Simulation summary

Crystal  Symmetry  System  Functional  Energy relative to the unstrained cell [meV/atom]  Mean in-plane stress, positive in tension [GPa]
ScAlN2  I41/amd  +0.75% biaxial strain in the (001) plane  optPBE-vdW  1.189  2.614